[rev-vdW-DF2] CH3C(CH3)O adsorbed on Cu(111): shortest O–Cu bond length between adsorbate and surface = 2.11 Å, internal C-C bond length of the adsorbate = 1.50 Å, intra-adsorbate C–O bond length = 1.24 Å